Calculated properties

With hybrid DFT (HSE06), we obtain for HfTa2Nb2 (C2/m) a calculated band gap E_g of 0.00 eV.
With DFT (r2SCAN), we obtain for chromium tetraboride (Immm) ((001)-plane biaxial strain: +1.6%, cell clamped out of plane) (remark: without LO-TO splitting) a top zone-centre optical mode of 938 cm⁻¹.
Calculations on Sr6SbAs2Br3 (C2/m) with DFT (PBEsol) yield a hole eff. mass (directional harmonic avg.) of 0.510 m_e, a polycrystalline shear modulus in the Voigt-Reuss-Hill approximation of 16.69 GPa, a Hill Young's modulus E_H of 41.77 GPa, a frequency of the highest optical mode at Γ in the computed cell of 161.8 cm⁻¹, a ΔE_mix vs. R-3m Sr2SbBr and R-3m Sr2AsBr of 3.870 meV atom⁻¹ and a Voigt-Reuss-Hill Poisson ratio ν_VRH of 0.252.
Calculations on WCo2 (Fd-3m) with PBEsol+SOC yield a total magnetic moment per atom of 0.29 μB/atom.
With BEEF-vdW, we obtain for Ga3AlPAs3 (Pmm2) a volume of 23.2 Å3/atom.
With DFT (r2SCAN), we obtain for MoCu2 (P4/mmm) (remark: doubtful) an avg. Fermi velocity v_F of 4.922 10⁵ m/s.
Calculations on VFeSb (P63/mmc) (uniaxial strain ∥ [1-100]: +3%, transverse dimensions constant) with HISS (remark: doubtful) yield a spin polarization ratio near the Fermi energy of 16.30 % and a maximum local spin moment of 2.575 Bohr magnetons.
Calculations on Ca2MnO3 (Immm) with hybrid DFT (HSE06) yield a total magnetic moment per atom of 0.00 μB/atom.
With DFT (LDA), we obtain for InB3P2Sb2 (C2) a volume of 17.1 Å3/atom.
Calculations on LaFeSi3 (I4mm) with PET-OMat-S (machine-learned potential) yield a lowest zone-center optical phonon frequency (negative if imaginary) of 139.5 cm⁻¹.
With DFT (PBEsol), we obtain for Pb4SSe2Te (R3m) (remark: doubtful: the gap is so narrow that the bands may be inverted) an electron band mass of 0.11 m_e.
With rVV10, we obtain for BiSb3Se6 (Pm) a polycrystalline shear modulus in the Voigt-Reuss-Hill approximation of 21.99 GPa, a Hill Young's modulus E_H of 55.14 GPa, a frequency of the highest optical mode at Γ in the computed cell of 187.3 cm⁻¹, a ΔE_mix vs. R-3m Bi2Se3 and R-3m Sb2Se3 of 0.416 meV atom⁻¹ and a Voigt-Reuss-Hill Poisson ratio ν_VRH of 0.254.